Within r²SCAN+U+rVV10, K2ScMo2O8F (space group P42/m) is found to have a density ρ of 2.41 g/cm3. Experiment gives ZnCO3 (smithsonite, R-3c) a density of 4.434 g/cm³ (from X-ray cell). ZnCO₃ (space group P4₁22) was studied in DFT (r2SCAN), where its density ρ equals 2.91 g/cm3 and its atomization energy per atom equals 5.06 eV per atom. KNbMo₂Se₆ (space group P6̄2m) was studied in DFT (r2SCAN), where its density ρ equals 5.16 g/cm3, its formation energy ΔEcp relative to the most competing phases equals -35 meV per atom and its atomization energy per atom equals 4.37 eV per atom. Within r²SCAN+U, MgFeO₂ (space group P2₁/c) is found to have a density ρ of 4.75 g/cm3 and a formation energy ΔEcp relative to the most competing phases of 8 meV per atom. CuHgBe₂GaTe₅ (space group C2) was studied in r²SCAN+rVV10, where its density ρ equals 6.22 g/cm3, its formation energy ΔEcp relative to the most competing phases equals 29 meV per atom and its atomization energy per atom equals 3.12 eV per atom. Within r²SCAN+rVV10, K₂MgTe₂ (space group Ibam) is found to have a density ρ of 3.22 g/cm3, a formation energy ΔEcp relative to the most competing phases of -24 meV per atom and an atomization energy per atom of 2.97 eV per atom. Within DFT (r2SCAN), Ba₂P₇Br (space group P2₁/m) is found to have a density ρ of 3.61 g/cm3, a formation energy ΔEcp relative to the most competing phases of -23 meV per atom and an atomization energy per atom of 3.85 eV per atom. Rb3Ca2Cl7 (space group I4/mmm) was studied in r²SCAN+rVV10, where its density ρ equals 2.57 g/cm3, its formation energy ΔEcp relative to the most competing phases equals 21 meV per atom and its atomization energy per atom equals 3.91 eV per atom. Within DFT (r2SCAN), La₆WO₁₂ (space group R3̄) is found to have a density ρ of 6.59 g/cm3, a formation energy ΔEcp relative to the most competing phases of -14 meV per atom and an atomization energy per atom of 6.96 eV per atom. Within DFT (r2SCAN), Ca₂TaSbO₇ (space group Imma) is found to have a density ρ of 5.86 g/cm3, a formation energy ΔEcp relative to the most competing phases of 18 meV per atom and an atomization energy per atom of 5.97 eV per atom. SnV₂O₇ (space group Pa3̄) was studied in DFT (r2SCAN), where its density ρ equals 3.27 g/cm3, its formation energy ΔEcp relative to the most competing phases equals -8 meV per atom and its atomization energy per atom equals 5.52 eV per atom. Hf₃Sn₂N₂ (space group P3̄m1) was studied in DFT (r2SCAN), where its density ρ equals 10.84 g/cm3, its atomization energy per atom equals 6.06 eV per atom and its D(EF) equals 0.709 per eV per atom. B₄As₃S₄ (space group P3̄) was studied in r²SCAN+rVV10, where its density ρ equals 3.33 g/cm3, its formation energy ΔEcp relative to the most competing phases equals 16 meV per atom and its atomization energy per atom equals 4.58 eV per atom. Within DFT (r2SCAN), CdZnP₄ (space group P4₁) is found to have a density ρ of 3.90 g/cm3, a formation energy ΔEcp relative to the most competing phases of 16 meV per atom and an atomization energy per atom of 2.94 eV per atom. Within DFT (r2SCAN), Lu2Pd2Pb (space group P4/mbm) is found to have a density ρ of 12.02 g/cm3, a formation energy ΔEcp relative to the most competing phases of -40 meV per atom, an atomization energy per atom of 4.80 eV per atom and a D(EF) of 0.52 per eV per atom. Within DFT (r2SCAN), NdZnAsO (space group R3̄m) is found to have a density ρ of 6.65 g/cm3 and a formation energy ΔEcp relative to the most competing phases of 11 meV per atom.